{"formula": "HgTe", "sg": "F-43m", "xc": "r2SCAN+D4", "remark": "doubtful: it includes the strain energy of another functional's geometry", "structural energy difference relative to the P3121 form [meV/atom]": -25.55}
{"formula": "Pb₅S₄Se", "sg": "No. 166", "case": "+0.8% uniaxial strain along [1-100]", "xc": "DFT (PBE)", "c-axis lattice parameter [Å]": 52.23, "ρ [g/cm3]": 7.439, "mean nearest-neighbour (NN) spacing [Å]": 3.016, "distance from selenium to the closest atom in its first coordination shell [Å]": 3.089, "distance from selenium to the furthest atom in its first coordination sphere [Å]": 3.091, "mean transverse strain ε_trans [%]": -0.242}